First-principles data

With r2SCAN with HSE06 band edges, we obtain for a trimolybdenum silicide/silicon(001) Schottky contact an n-type barrier height of 0.553 eV and a p-type barrier height of 0.566 eV. Calculations on a tungsten(111) [Im3̄m]/boron nitride (0001) [P6₃/mmc] stack with r2SCAN+rVV10 with HSE06 band edges (remark: this method failed a lab check: a barrier's change between two metals on one substrate) yield an n-type barrier height of 2.23 eV and a p-type barrier height of 3.29 eV. Calculations on a gold(100) [Fm3̄m]/zinc indium selenide (100) [I4̄] stack with r2SCAN+rVV10 with HSE06 band edges (remark: this method failed a lab check: a barrier's change between two metals on one substrate) yield an n-type barrier height of 0.698 eV and a p-type barrier height of 1.12 eV. Calculations on a cobalt monosilicide/InGaAs₂(110) Schottky contact with r2SCAN with HSE06 band edges (remark: this method failed a lab check: a barrier's change between two contacts on one III–V crystal; this method failed a lab check: a barrier's change between two nitrides or other such compounds on Si or Ge) yield an n-type barrier height of 0.0424 eV and a p-type barrier height of 0.477 eV. With r2SCAN+rVV10 with HSE06 band edges, we obtain for monolayer MoSSe (S side down) on VSe2 (remark: this method failed a lab check: a barrier's change between two contacts, against spectra) an n-type barrier height of 0.767 eV and a p-type barrier height of 1.18 eV. With r2SCAN+rVV10 with HSE06 band edges, we obtain for a silver subfluoride (101̄0) [P3̄m1]/neodymium oxytelluride (103) [I4/mmm] stack (remark: this method failed a lab check: a barrier's change between two metals on one substrate; 4f levels left out) an n-type barrier height of 2.05 eV and a p-type barrier height of 0.123 eV. With r2SCAN+rVV10 with HSE06 band edges, we obtain for a Ti₅Se₄(100) [I4/m]/zinc selenide (110) [F4̄3m] stack (remark: this method failed a lab check: a barrier's change between two metals on one substrate) an n-type barrier height of 0.446 eV and a p-type barrier height of 1.90 eV. Calculations on a Pd₅B₂(100) [C2/c]/tin dioxide (100) [P4₂/mnm] stack, coincidence cell 2 with r2SCAN+rVV10 with HSE06 band edges (remark: this method failed a lab check: a barrier's change between two metals on one substrate) yield an n-type barrier height of -0.244 eV and a p-type barrier height of 3.10 eV. Calculations on vanadium(110) on lithium fluoride (110) with r2SCAN+rVV10 with HSE06 band edges yield an n-type barrier height of 4.79 eV. Calculations on a magnesium/silicon(110) Schottky contact with r2SCAN with HSE06 band edges yield an n-type barrier height of 0.481 eV and a p-type barrier height of 0.638 eV. In experiments on Mg on Si, the Schottky barrier for electrons is 0.4 eV (300 K, n-type, approximate) and the Schottky barrier for holes is 0.56 eV (single crystal, (111) face, p-type, C-V). Calculations on TaN on ZnTe(110) with r2SCAN with HSE06 band edges (remark: this method failed a lab check: a barrier's change between two contacts on one III–V crystal; this method failed a lab check: a barrier's change between two nitrides or other such compounds on Si or Ge) yield an n-type barrier height of 0.922 eV and a p-type barrier height of 1.04 eV. With r2SCAN+rVV10 with HSE06 band edges, we obtain for a TiRe(100) [Pm3̄m]/magnesium oxide (100) [Fm3̄m] stack, coincidence cell 2 (remark: this method failed a lab check: a barrier's change between two metals on one substrate) an n-type barrier height of 2.40 eV and a p-type barrier height of 4.29 eV. With r2SCAN with HSE06 band edges, we obtain for a Zr₅Si₃/gallium antimonide (001) Schottky contact (remark: this method failed a lab check: a barrier's change between two contacts on one III–V crystal; this method failed a lab check: a barrier's change between two nitrides or other such compounds on Si or Ge) an n-type barrier height of 0.493 eV and a p-type barrier height of 0.0444 eV. With r2SCAN+rVV10 with HSE06 band edges, we obtain for a rhodium(110) [Fm3̄m]/SiGe(110) [F4̄3m] stack (remark: this method failed a lab check: a barrier's change between two metals on one substrate) an n-type barrier height of 0.735 eV and a p-type barrier height of 0.273 eV. Calculations on a Ti₃Se₄(101̄0) [P6₃/m]/magnesium silicide (110) [Fm3̄m] stack with r2SCAN+rVV10 with HSE06 band edges (remark: this method failed a lab check: a barrier's change between two metals on one substrate) yield an n-type barrier height of 0.235 eV and a p-type barrier height of 0.303 eV. Calculations on Fm-3m Au(111) on P42/nmc HfO2(001) with r2SCAN+rVV10 with HSE06 band edges (remark: this method failed a lab check: a barrier's change between two metals on one substrate) yield an n-type barrier height of 2.24 eV and a p-type barrier height of 4.06 eV. As measured, Au on HfO2 has a Schottky barrier for electrons of 3.7 eV (ALD film on (100) Si, internal photoemission). With r2SCAN+rVV10 with HSE06 band edges, we obtain for monolayer GaSe on MoSi2(110) (remark: this method failed a lab check: a barrier's change between two contacts, against spectra) an n-type barrier height of 0.595 eV and a p-type barrier height of 2.39 eV. Calculations on Fm-3m Cu(111) on 4H SiC(10-10) with r2SCAN+rVV10 with HSE06 band edges (remark: this method failed a lab check: a barrier's change between two metals on one substrate) yield an n-type barrier height of 1.84 eV and a p-type barrier height of 1.31 eV. Calculations on a Zr₅Ge₃/silicon(001) Schottky contact with r2SCAN with HSE06 band edges yield an n-type barrier height of 0.370 eV and a p-type barrier height of 0.749 eV. With r2SCAN+rVV10 with HSE06 band edges, we obtain for an Ag₃Sn(001) [Pmmn]/titanium dioxide (100) [P4₂/mnm] stack (remark: this method failed a lab check: a barrier's change between two metals on one substrate) an n-type barrier height of 0.461 eV and a p-type barrier height of 2.91 eV. With r2SCAN+rVV10 with HSE06 band edges, we obtain for a titanium nitride (100) [Fm3̄m]/CaSnF₆(011̄2) [R3̄] stack (remark: this method failed a lab check: a barrier's change between two metals on one substrate) an n-type barrier height of 0.701 eV and a p-type barrier height of 7.27 eV. With r2SCAN+rVV10 with HSE06 band edges, we obtain for a chromium aluminum carbide (0001) [P6₃/mmc]/calcium oxide (100) [Fm3̄m] stack (remark: this method failed a lab check: a barrier's change between two metals on one substrate) an n-type barrier height of 1.77 eV and a p-type barrier height of 3.54 eV. With r2SCAN+rVV10 with HSE06 band edges, we obtain for a Sr₂Nb₅O₉(001) [P4/mmm]/magnesium oxide (100) [Fm3̄m] stack (remark: this method failed a lab check: a barrier's change between two metals on one substrate) an n-type barrier height of 3.26 eV and a p-type barrier height of 3.43 eV. With r2SCAN+rVV10 with HSE06 band edges, we obtain for a cobalt(110) [Fm3̄m]/boron subphosphide (101̄1) [R3̄m] stack (remark: this method failed a lab check: a barrier's change between two metals on one substrate) an n-type barrier height of 1.26 eV and a p-type barrier height of 1.94 eV.